Within RPBE, the hcp Ru (11-24)[1-100] symmetrical tilt grain boundary containing Mn (1.55 solute atoms per nm²) (remark: the same calculation in r2SCAN missed its lab check; the functionals disagree on the sign) is found to have a segregation energy at the most favorable segregation site, referenced to the lowest-energy bulk Ru site (negative means segregation is favorable) of -0.20 eV.

Within DFT (r2SCAN), S diffusion along the coincidence interface of Ru(0001) with N-terminated TiN(111) (matched at 16:13 surface cells, rotated by 13.9°, TiN strained by 0.3% and 0.3%) (remark: this method missed its lab check; an idealized interface) is found to have a segregation energy from the Ru lattice interior, most stable bulk site as reference (negative = stable segregation) of -1.88 eV.